Simulation summary

formula; space group; system; functional; remark; result
anatase titanium(IV) oxide; I41/amd; nitrogen atom occupying an oxygen lattice site, total spin moment of 2 μB in the +3 charge state and 1 μB in the +2 charge state, with a metastable structure in the +3 charge state; HISS + one-dimensional multiphonon theory with HSE06 coupling; "one charge is never the lowest (negative U); a lower electronic state was found; one vibration describes it poorly; the host also self-traps holes; such values missed their lab check badly, and real capture can be far faster"; direct multiphonon hole capture cross-section at 300 K, charge state +2 4.2e-17 cm²
α-quartz SiO2(10-10) with 7.6 vicinal silanols per 100 Å²; -; etch step (*O)3SiF + HCl(g) → (*O)2SiClF + *OH (HCl breaking the Si-O back bond), cell area 1.31 nm²; r2SCAN+rVV10; so low a frequency is only rough; lower limit for the imaginary reaction-coordinate frequency of the activated complex 156 1/cm
amorphous indium gallium zinc oxide with an atomic ratio of In:Ga:Zn = 3:2:1; -; In atom (bonded to 6 O at 2.05 to 2.40 Å), pristine, quenched model 4; LAK on r2SCAN geometries; "such values missed their lab check, which had only other elements; a learned potential made the glass"; QCC C_Q for In-115 -234 MHz
amorphous In-Zn oxide (In:Zn = 2:1); -; "In atom (bonded to 5 O; 3.14 Å from the defect) at interstitial H (charge +1; as a hydroxyl; nearest metals In at 2.6 Å, In at 2.7 Å, In at 3.0 Å, In at 3.1 Å and In at 3.1 Å)"; DFT-r2SCAN; "such values missed their lab check, which had only other elements; a learned potential made the glass; includes a lasting rearrangement of the glass"; "QCC C_Q for In-115 384 MHz; quadrupolar asymmetry parameter η_Q 0.38"
amorphous In-Ga-Zn oxide (In:Ga:Zn = 2:3:1); -; "O atom (neighbours Ga at 1.82 Å (which has 3 O), Zn at 2.00 Å (4 O), In at 2.11 Å (5 O); 2.86 Å from the defect) at an O vacancy holding one H (charge 0; as H on metal; the missing O was bonded to 1 In, 2 Ga and 1 Zn; nearest metals Ga at 1.9 Å, Zn at 2.1 Å, Ga at 2.5 Å, In at 2.7 Å and Ga at 3.3 Å)"; LAK on r2SCAN geometries; "not checked against measurements; a learned potential made the glass; it may ionize in a larger cell; this form is never the stable one in HSE06"; "isotropic component of the ¹⁷O hyperfine tensor -56.1 MHz; ¹⁷O hyperfine principal value (smallest in magnitude) -48.8 MHz; ¹⁷O hyperfine principal value (intermediate in magnitude) -49.0 MHz; ¹⁷O hyperfine principal value (largest in magnitude) -70.5 MHz"
amorphous In-Zn-O with In:Zn = 1:3; -; "In atom (bonded to 6 O; 3.13 Å from the defect) at an O vacancy holding one H (charge -1; as H on metal; the missing O was bonded to 1 In and 3 Zn; nearest metals In at 1.5 Å, Zn at 1.8 Å, Zn at 1.9 Å, Zn at 2.2 Å and In at 3.3 Å)"; DFT-r2SCAN; "such values missed their lab check, which had only other elements; a learned potential made the glass; it may ionize in a larger cell; metals trap two of the electrons, and in HSE06 such forms are almost never as stable as charge +1"; "QCC C_Q for In-115 150 MHz; quadrupolar asymmetry parameter η_Q 0.72"
interstitial O in the near-interface region of the Al2O3/Ga-terminated GaAs(001) system; -; 6.2 Å into the amorphous Al2O3 from interface 1, the upper cation-terminated (001) face of GaAs against Al2O3, bonded to 1 Al + 1 O at charge 0, bonded to 3 Al at charge -2; HISS; "one site in one model; shallow levels aren't counted; the defect moves or rebonds away from this site; its depth differs with its charge"; defect charge q stable over the whole GaAs bandgap -2 e
K interstitial in a-TiN; -; seeded in the largest open-volume sites and relaxed, site-averaged; RPBE on r2SCAN geometries; "not checked against measurements; a learned potential made the glass; the glass settled further at some sites; an estimate, as the glass settled further at some sites"; dissolution energy relative to bulk K 3.01 eV